C11b Cr2Al in I4/mmm, +0.5% uniaxial strain along [001] by DFT (r2SCAN) -> mean transverse strain -0.127 %
Pd9CuSn2 in P4/mmm, +1% uniaxial strain along [110] by DFT (r2SCAN) -> mean transverse strain -0.397 %
La2Pd4GaAl3 in P-4m2, -3.6% uniaxial strain along [001] by DFT (r2SCAN) -> mean transverse strain 1.582 %
δ-Pd2Al3, -1% uniaxial strain along [1-100] by DFT (r2SCAN) -> mean transverse strain 0.273 %